DFT results

Within rSCAN, CrB-type yttrium monosilicide is found to have a calculated bandgap energy of 0.0 eV. Experiment gives it a band gap of 0 eV (metallic, no gap).